DFT results

r2SCAN meta-GGA gives InGa2B2Bi5 (space group R3m) (at the lattice parameters of InGa2B2Sb5) a lowest zone-center optical phonon frequency (negative if imaginary) of 12.85 cm-1.